Computed values

Q: What does RPBE give for AuPt (space group #166)?
A: The elastic Debye temperature is 203.7 K.

Q: What does PBE give for Ruddlesden-Popper Ba2PbO4 (space group I4/mmm) (+5.4% shear strain between [001] and [110])?
A: The lowest optical phonon at the zone centre (negative if imaginary) is 58.69 cm⁻¹, the mean electronic relative permittivity is 5.192 and the long-wavelength refractive index (mean over directions) is 2.279.

Q: What does PBEsol give for CaMn$_{2}$O$_{6}$Sr (space group #123) (remark: not the ground state)?
A: The largest spin moment on one atom is 2.330 μB.

Task: estimate the PBEsol result for HfN$_{2}$W (space group #187).
Answer: formation energy -1.00 eV per atom